Calculated properties

[SevenNet-l3i5+D3(BJ) (machine-learned potential)] rhombohedral COTe in #160: energy of formation = 0.00 eV/atom
[N12] cubic MgNbFeAl in #216: energy of formation = -0.07 eV/atom
[MACE-MPA-0 (machine-learned potential)] tetragonal WRu₂Ga in #123: energy of formation = -0.20 eV/atom
[SevenNet-l3i5 (machine-learned potential)] tetragonal RhCo₄Ga₅ in #123: energy of formation = -0.38 eV/atom
[DFT (PBEsol)] trigonal Ni₂AuIn₂ in #156: energy of formation = -0.18 eV/atom
[DFT (r2SCAN)] monoclinic Ga₃B₂As₄Sb in #8: energy of formation = -0.14 eV/atom
[DFT (r2SCAN)] Zr2Au4Cd3 in P-3m1: energy of formation = -0.40 eV/atom
[MS-B86bl] HgPb2SnTe4 in P2/m (remark: doubtful: it includes the strain energy of another functional's geometry): energy of formation = -0.24 eV/atom
[DFT (PBEsol)] rhombohedral Zr₂V₂C₃ in #160: energy of formation = -0.55 eV/atom
[PET-OMat-S (machine-learned potential)] Ba6FeCoC8 in P-1: energy of formation = 0.03 eV/atom
[DFT (PBEsol)] Cd4SnSe5 in R-3m: energy of formation = -0.47 eV/atom
[DFT (r2SCAN)] tetragonal CoPt₄Ge₃ in #139: energy of formation = -0.10 eV/atom